DFT results

| formula | symmetry | case | method | remark | result |
|---|---|---|---|---|---|
| MgZnTe2 | I-42d | - | r²SCAN+rVV10 | - | volume per atom 31 Å3/atom |
| PdAg3 | P63/mmc | (0001) surface, 11.6 Å film | HSE06 | - | computed energy band gap 0.0 eV |
| hexagonal Sn3RhRu2U3 | P-6 | - | OFR2 | - | net spin moment 0.6 μ_B/atom |
| orthorhombic Ir2Hf2Ca | Fmmm | - | MS2 | - | electronic density of states near the Fermi level (within about 0.4 eV) 0.592 states/eV per atom |
| orthorhombic Al2Ga2Pt3IrZr4 | Imm2 | - | r2SCAN | - | volume per atom 17 Å3/atom |
| L12 Ru3Nb | - | platinum-for-ruthenium substitution, 1 in 24 | r2SCAN | - | unit-cell parameter a 3.875 Å; avg. dopant–NN distance (12 neighbors) 2.762 Å; per-atom volume change ΔV/V_0 0.233 % |
| orthorhombic ordered InP0.5Sb0.5 | Amm2 | (110)-oriented surface, 6.4 Å film | HSE06 | - | computed energy band gap 0.0 eV |
| trigonal InIrGd | P31m | cobalt-for-iridium substitution (next to 6 Gd and 3 In), 1 in 9 | r2SCAN | doubtful | energy of substitution 1.6 eV |
| tetragonal CuAuSrGe2 | I-4m2 | (100)-oriented surface, 10.9 Å film | mBEEF | doubtful: it includes the strain energy of another functional's geometry | surface energy γ 0.9 J m-2 |
| cubic WTa | Fd-3m | (311)-oriented surface, 5.8 Å film | HISS | - | WF 4.0 eV |
| La3Te4 | I-43d | I substituting for Te, 1 in 16 | PBEsol | - | energy of substitution 0.6 eV |
| hexagonal CoFe7 | P-6m2 | (11-20)-oriented surface, 4.9 Å film | PBEsol | doubtful | WF 4.6 eV |
| TiCo6Si5 | P2/m | neutral Si vacancy (8-fold site), 48-atom cell | PBEsol | - | electronic density of states near the Fermi level (within about 0.4 eV) 0.694 states/eV per atom; degree of spin polarisation around E_F 2.70 %; highest spin magnetic moment among all atomic sites 0.479 μ_B |
| IrCoNi4Al6 | I4mm | neutral Co-on-Ni antisite (site 1 of 4), 24-atom cell, from the pure elements | r²SCAN+rVV10 | - | formation energy 0.1 eV |
| Au2Ni3Sn2 | R-3m | - | HSE12s | - | computed energy band gap 0.0 eV |
| trigonal Au3CsS2 | P-3m1 | phosphorus-for-sulfur substitution, 1 in 12 | LDA | - | total spin magnetic moment of the cell 1 μ_B; highest spin magnetic moment among all atomic sites 0.502 μ_B |